formula, symmetry, case, theory, remark, result
Ho6BiO12, R-3, -, "Meep, on r2SCAN", -, WGP ER (λ = 193 nm) 8.2 dB; wire-grid polarizer transmittance at 193 nm 52 %
Ca₁₀Al₆Ge₉, R-3m, -, "Meep, on r2SCAN with the gap of HSE06", -, WGP ER (λ = 193 nm) 12.0 dB; wire-grid polarizer transmittance at 193 nm 27 %
L12 Ni₃Cu, -, -, "Meep, on r2SCAN", -, WGP ER (λ = 193 nm) 13.5 dB; wire-grid polarizer transmittance at 193 nm 27 %
UIrAl, P-62m, -, "Meep, on r2SCAN", -, WGP ER (λ = 193 nm) 21.8 dB; wire-grid polarizer transmittance at 193 nm 32 %
CdI2-type TiTe₂, -, -, "Meep, on r2SCAN+D4", -, WGP ER (λ = 193 nm) 15.6 dB; wire-grid polarizer transmittance at 193 nm 30 %
Ni₃Se₈, R-3, -, "Meep, on r2SCAN", -, WGP ER (λ = 193 nm) 27.8 dB; wire-grid polarizer transmittance at 193 nm 28 %
As₄SeS₂, R-3m, -, "Meep, on r2SCAN+rVV10", -, WGP ER (λ = 193 nm) 11.6 dB; wire-grid polarizer transmittance at 193 nm 26 %
Na₂AsTe₃, P2₁/c, -, "Meep, on r2SCAN+rVV10 with the gap of HSE06", -, WGP ER (λ = 193 nm) 19.9 dB; wire-grid polarizer transmittance at 193 nm 27 %
BaNi₃V₂O₈(OH)₂, R-3m, -, "Meep, on r2SCAN+U with the gap of HSE06", -, WGP ER (λ = 193 nm) 26.5 dB; wire-grid polarizer transmittance at 193 nm 31 %
CaCuGe₂O₆, C2/c, -, "Meep, on r2SCAN+U with the gap of HSE06", -, WGP ER (λ = 193 nm) 9.0 dB; wire-grid polarizer transmittance at 193 nm 58 %
orthorhombic NH₄MnF₃, -, -, "Meep, on r2SCAN+U with the gap of HSE06", -, WGP ER (λ = 193 nm) 0.3 dB; wire-grid polarizer transmittance at 193 nm 95 %
Li₂PbGeS₄, I-42m, "gap: own, wavelength: 193, period: 100, width: 30, height: 150", "Meep, on r2SCAN+rVV10", -, WGP ER (λ = 193 nm) 32.3 dB; wire-grid polarizer transmittance at 193 nm 26 %
LiCaMgSiN₃, C2/m, "gap: G0W0, wavelength: 193, period: 100, width: 30, height: 150", "Meep, on r2SCAN with the gap of G₀W₀@r2SCAN", -, WGP ER (λ = 193 nm) 17.3 dB; wire-grid polarizer transmittance at 193 nm 26 %
Bi₄InSe₇, P-3m1, -, "Meep, on r2SCAN+rVV10", -, WGP ER (λ = 193 nm) 6.2 dB; wire-grid polarizer transmittance at 193 nm 20 %
FeV₂O₆, C2/m, "gap: HSE06, wavelength: 193, period: 100, width: 30, height: 150", an index that was given by hand, with an index that was given by hand, WGP ER (λ = 193 nm) 30.3 dB; wire-grid polarizer transmittance at 193 nm 28 %; film refractive index at 193 nm 2.03; thin-film extinction coefficient (k) at λ = 193 nm 1.44
CuCrO4, Cmcm, -, "Meep, on r2SCAN+U with the gap of HSE06", -, WGP ER (λ = 193 nm) 36.1 dB; wire-grid polarizer transmittance at 193 nm 27 %